Simulation summary

antiparallel bilayer of PtSe2 on ZrS2 with its upper layer shifted 5/6 of the cell's long diagonal from AbC CbA stacking, sites lettered from the bottom, anions in capitals, strained to a common lattice, AbC AcB is at 1/3 / r2SCAN+rVV10 (remark: not checked against measurements) / energy relative to AbC AcB stacking 51.99 meV per unit cell / interlayer spacing between the facing atomic planes 3.423 Å / electrostatic potential step (vacuum above minus below) 100.6 mV
antiparallel bilayer of SnS2 on ZrS2 midway between AbC AcB and AbC BaC stacking, anion positions in capital letters, lowest plane first, strained to remove the lattice mismatch / rev-vdW-DF2 (remark: not checked against measurements; sensitive to the choice of valence shells) / energy relative to AbC AcB stacking 21.24 meV per unit cell / interlayer spacing between the facing atomic planes 3.070 Å
bilayer SnS2 (antiparallel, midway between AbC AcB and AbC BaC), biaxial strain of +2%, stacking sequence read from the bottom up, capital letters denote anions / LDA (remark: not checked against measurements) / energy relative to AbC AcB stacking 26.38 meV per unit cell / interlayer spacing between the facing atomic planes 2.898 Å
antiparallel-stacked bilayer HfSe2 (AbC CbA), biaxial strain of +4%, stacking sequence read from the bottom up, capital letters denote anions / r2SCAN+rVV10 (remark: not checked against measurements) / energy relative to AbC AcB stacking 70.47 meV per unit cell / interlayer spacing between the facing atomic planes 3.769 Å